First-principles data

NH₂/NH-terminated amorphous Si₃N₄ (4.3 NH₂/nm², 4.3 NH/nm²), H2O adsorbed on a full inhibitor layer of HCOOH (bound by HCOOH + NH2* → CHO2* + NH3; 4.3 per nm²), supercell area of 1.16 nm² by r2SCAN+rVV10 (remark: one patch of a glass that a learned potential made; the slab has a lower form) => change in the cell's dipole moment on adsorption (positive if its positive end points outward) -0.02 e Å, zero-point correction to the adsorption energy 0.09 eV, harmonic entropy of adsorption (250 °C, 1 bar) -135 J/(mol K)
zinc-blende InP in F-43m, Cu on In's site, charge -2, no free-carrier scattering, 1e20 defects/cm³ by r2SCAN + T-matrix and Boltzmann transport (remark: this method missed its lab check on dopants that give free carriers; the defect's scattering is probably a little low; the change in the bonds probably reaches beyond the atoms calculated) => lattice thermal conductivity at 200 K 56.9 W/(m K), lattice thermal conductivity at 400 K 29.4 W/(m K), lattice thermal conductivity at 600 K 18.7 W/(m K)
a bilayer of WSSe (S-W-Se from the bottom) on WSe2 in AbA BcB stacking, sites lettered from the bottom, anions in capitals, strained to a common lattice by rev-vdW-DF2 with spin-orbit coupling (remark: not checked against measurements) => valence band maximum relative to the vacuum above (at K) -4.495 eV, share of the valence band maximum on layer 1 from the bottom 100 %, share of the valence band maximum on layer 2 from the bottom 0.00 %, conduction band minimum relative to the vacuum above (at K) -3.740 eV, share of the conduction band minimum on layer 1 from the bottom 0.00 %, share of the conduction band minimum on layer 2 from the bottom 100 %
amorphous Ga-Zn oxide (Ga:Zn = 5:1), O atom (neighbours Ga at 1.85 Å (which has 4 O), Ga at 1.96 Å (4 O), Zn at 2.01 Å (4 O), Ga at 2.25 Å (5 O); 3.12 Å from the defect) at an O vacancy (charge +2; the missing O was bonded to 1 Ga and 2 Zn; nearest metals Ga at 2.3 Å, Zn at 2.9 Å, Ga at 2.9 Å, Zn at 2.9 Å and Ga at 3.3 Å) by LAK ΔSCF on r2SCAN geometries (remark: not checked against measurements; a learned potential made the glass; without the cell's charged background, about 0.2 eV higher per unit of positive charge) => core-level O 1s binding-energy shift (relative to its element's mean in the defect-free film) 0.75 eV
Ge(111), with one H on each top Ge atom, reaction Ge-H* + MoO2Cl2 → Ge-MoO2Cl* + HCl (ligand exchange on a hydrogen-ended surface), 1.25 nm² cell by HSE06-D3(BJ)//r2SCAN+rVV10 with a CCSD(T) cluster correction (remark: not checked against measurements) => activation barrier (from the adsorbed state) 1.21 eV, reverse barrier (from the adsorbed products) 0.69 eV, overall barrier (largest rise from any state to a later one, desorption included) 1.21 eV
reactant complex of the gas-phase ligand exchange Al(CH3CH(CH3)O)(CH3)2 + Zn(C2H5)2 → Al(CH3CH(CH3)O)(C2H5)(CH3) + Zn(C2H5)(CH3), total electron spin 0 by ωB97X-D3(BJ) => Zn-C distance (bond that the reaction forms) 3.85 Å, Zn-C Mayer bond order (bond that the reaction forms) 0.00
Ti₅Si₃ in P6₃/mcm, Si-rich by 0.2 at.% by r2SCAN + transition-state theory with r2SCAN vibrations (remark: this method missed its lab check on diffusion in compounds; a lower path may exist) => Arrhenius activation energy at 300 °C of the net-transport (not tracer) diffusivity of whole formula units (along c) 3.40 eV, log10 of the net-transport (not tracer) diffusivity of whole formula units in cm²/s at 100 °C (along c) -47.8, log10 of the net-transport (not tracer) diffusivity of whole formula units in cm²/s at 300 °C (along c) -31.8, log10 of the net-transport (not tracer) diffusivity of whole formula units in cm²/s at 400 °C (along c) -27.3, prefactor of the net-transport (not tracer) diffusivity of whole formula units (along c) 0.01 cm²/s, activation volume of the net-transport (not tracer) diffusivity of whole formula units (along c) 0.81 atomic volumes
adsorbed SiH₂Cl₂ on amorphous InGaZnO₄ at an OH coverage of 6.9 groups per nm², coverage 0.86 per nm², reacted: split into SiH2Cl (on O) and Cl (on Ga), 1 Si-Cl bond opened by ωB97M-V//r2SCAN+rVV10 (remark: not checked against measurements; one small patch, and a learned potential made the glass; the surface is metastable, as it has a lower form; other products may be lower) => reactive adsorption energy from the gas (negative if exothermic) -2.32 eV